DFT results

MACE-MPA-0 (machine-learned potential) run on Pt2Sn (space group P63/mmc), at 20 GPa finished: atomic volume = 16 Å³/atom
PET-OMat-S (machine-learned potential) run on Pb2ScTaS6 (space group C2/m), +0.5% uniaxial strain along [100] finished: atomic volume = 23 Å³/atom
PBE run on Ba2CoS2Br2 (space group I4/mmm), spins alternating (101) planes finished: atomic volume = 28 Å³/atom
WC run on CoNi3Ge2Si2 (space group Pm), +1% uniaxial strain along [001] finished: average DOS within approximately ±0.2 eV of the Fermi level = 0.309 states/eV per atom
LDA run on Co3Pd (space group P-6m2) finished: average DOS within approximately ±0.2 eV of the Fermi level = 1.026 states/eV per atom, mean Fermi velocity ⟨vF⟩ = 2.961 10⁵ m/s, spin polarization P close to the Fermi level = -64.37 %, maximum local spin moment = 1.661 μ_B
PBEsol run on monoclinic YLuTa2O8 (space group P2) finished: static k value = 17
PBE+U run on Eu3MnCoC6 (space group P63/m) finished: maximum local spin moment = 6.670 μ_B
PBEsol run on orthorhombic YSc3InN5 (space group Cmmm) (remark: doubtful: the gap is so narrow that the bands may be inverted) finished: harmonic average of the effective mass of holes over crystal directions = 0.339 m₀